CCSD(T)//ωB97X-D3(BJ) run on gas-phase dissociative electron attachment e⁻ + BMe2(NMe3) → BMe(NMe3) + CH3⁻ (remark: not checked against measurements) finished: minimum energy thermochemically required for the reaction at 0 K = 3.56 eV
ωB97M-V//ωB97X-D3(BJ) run on the gas-phase dissociative electron attachment e⁻ + MoOCl(OiPr) → MoCl(OiPr) + O⁻ (remark: not checked against measurements) finished: minimum energy thermochemically required for the reaction at 0 K = 5.16 eV
ωB97M-V//ωB97X-D3(BJ) run on the gas-phase dissociative electron attachment e⁻ + CuI → Cu⁻ + I (remark: not checked against measurements; includes a large, rough spin-orbit shift) finished: minimum energy thermochemically required for the reaction at 0 K = 1.69 eV
B2GP-PLYP-D3(BJ)//ωB97X-D3(BJ) run on gas-phase dissociative ionization e⁻ + MoOCl(NEt2) → MoOCl + NEt2⁺ (rearranged) + 2 e⁻ (remark: not checked against measurements; a ground state's spin is unsure) finished: minimum energy thermochemically required for the reaction at 0 K = 8.59 eV
B2GP-PLYP-D3(BJ)//ωB97X-D3(BJ) run on gas-phase dissociative ionization e⁻ + GeCl3(SMe) → GeCl3 + SMe⁺ + 2 e⁻ (remark: not checked against measurements) finished: minimum energy thermochemically required for the reaction at 0 K = 12.21 eV
PBE0-D3(BJ)//ωB97X-D3(BJ) run on gas-phase dissociative electron attachment e⁻ + InMe3(py) → InMe2(py) + CH3⁻, py: pyridine (remark: not checked against measurements) finished: minimum energy thermochemically required for the reaction at 0 K = 2.78 eV
ωB97M-V//ωB97X-D3(BJ) run on the gas-phase dissociative ionization e⁻ + MoCp2Br2 → MoCp2Br + Br⁺ + 2 e⁻ (remark: not checked against measurements) finished: minimum energy thermochemically required for the reaction at 0 K = 13.98 eV
CCSD(T)//ωB97X-D3(BJ) run on Cl⁻ production by DEA to gas-phase RuClBr with RuBr as the neutral fragment (remark: not checked against measurements) finished: minimum energy thermochemically required for the reaction at 0 K = 0.43 eV
CCSD(T)//ωB97X-D3(BJ) run on the gas-phase dissociative electron attachment e⁻ + C2HF → C2H⁻ + F, parent molecule: fluoroacetylene (remark: not checked against measurements) finished: minimum energy thermochemically required for the reaction at 0 K = 2.54 eV
PBE0-D3(BJ)//ωB97X-D3(BJ) run on gas-phase dissociative ionization e⁻ + Al(iPr)Cl → Al(iPr) + Cl⁺ + 2 e⁻ (remark: not checked against measurements) finished: minimum energy thermochemically required for the reaction at 0 K = 16.78 eV
PBE0-D3(BJ)//ωB97X-D3(BJ) run on gas-phase dissociative ionization e⁻ + MoCp(NO) → MoCp⁺ + NO + 2 e⁻ (remark: not checked against measurements; a ground state's spin is unsure) finished: minimum energy thermochemically required for the reaction at 0 K = 9.29 eV
CCSD(T)//ωB97X-D3(BJ) run on dissociative electron attachment to gas-phase SiHCl yielding SiH⁻ + Cl (remark: not checked against measurements) finished: minimum energy thermochemically required for the reaction at 0 K = 3.13 eV